## monoclinic ordered MgSn0.5Ge0.5O3 (C2/m, #12), superlattice with 1/1 periodicity
revM11 results
median photon energy of the optical transitions: 18.39 eV

## BaCdBiH (P4/nmm)
mTASK results
median photon energy of the optical transitions: 3.973 eV

## chalcopyrite CuGaS2 (I-42d)
DFT (r2SCAN) results
median photon energy of the optical transitions: 5.787 eV

## Rb2Pb2AsBi (P3m1)
HSE12s results
median photon energy of the optical transitions: 2.632 eV

## orthorhombic ordered Rb0.5K0.5O (Aem2, #39), superlattice with 1/1 periodicity
PBEsol+D3(BJ) results
median photon energy of the optical transitions: 9.278 eV

## chalcopyrite CuBSe2
hybrid DFT (HSE06) results
median photon energy of the optical transitions: 6.306 eV

## trigonal Cs3Rb3TeSe5 (P31m, #157), superlattice with 1/1 periodicity
hybrid DFT (HSE06) results
median photon energy of the optical transitions: 6.793 eV

## CaBiSbO4 (Cm), 1 + 1 superlattice
DFT (LDA) results
median photon energy of the optical transitions: 6.180 eV

## tetragonal B2AsP (P-4m2, #115), superlattice with 2/2 periodicity
hybrid DFT (HSE06) results
median photon energy of the optical transitions: 7.002 eV

## Sr2SiGeO6 (P4/mmm), 1 + 1 superlattice
hybrid DFT (HSE06) results
median photon energy of the optical transitions: 12.61 eV

## montroydite (mercuric oxide) (Pnma, #62)
r2SCAN+D4 results
median photon energy of the optical transitions: 5.707 eV

## rutile titanium dioxide (P42/mnm, #136)
DFT (r2SCAN) results
median photon energy of the optical transitions: 5.184 eV

## trigonal Mg2HgAs2 (P3m1, #156)
EV93 results
median photon energy of the optical transitions: 2.617 eV

## triclinic Cd3Hg3S4Se2 (P1, #1), superlattice with 1/1 periodicity
hybrid DFT (HSE06) results
median photon energy of the optical transitions: 5.045 eV

## orthorhombic CsLaCdS3 (Cmcm, #63)
DFT (PBEsol) results
median photon energy of the optical transitions: 5.673 eV

## HfTiGe2O8 (I-4), 1 + 1 superlattice
DFT (r2SCAN) results
median photon energy of the optical transitions: 7.969 eV

## monoclinic Ba2CPNBr2 (Cm, #8)
evGW0+BSE results
median photon energy of the optical transitions: 7.531 eV

## Ge (P43212)
DFT (r2SCAN) results
median photon energy of the optical transitions: 2.478 eV

## tetragonal AlSb (aluminum antimonide) (P42/mnm, #136)
EV93 results
median photon energy of the optical transitions: 3.761 eV

## cubic CaTiO3 (Pm-3m)
DD-r2SCANH results
median photon energy of the optical transitions: 8.198 eV

## orthorhombic PbSe2 (lead diselenide) (Pnnm, #58)
QSGW results
median photon energy of the optical transitions: 4.427 eV

## La4Se3S3 (Pm), 1 + 1 superlattice
QSGW results
median photon energy of the optical transitions: 6.222 eV

## tetragonal RbCuC2 (P42/mmc, #131)
hybrid DFT (HSE06) results
median photon energy of the optical transitions: 7.407 eV

## K2Na2PoTe (P4mm), 1 + 1 superlattice
r2SCAN-L results
median photon energy of the optical transitions: 4.802 eV